{"compound": "Sc7Sb9S24", "space_group": "P1", "method": "r2SCANh", "calculated energy band gap [eV]": 1.99}
{"compound": "Al₂BeSe₄", "space_group": "Pnma", "method": "DD-r2SCANH with spin-orbit coupling", "calculated energy band gap [eV]": 2.87}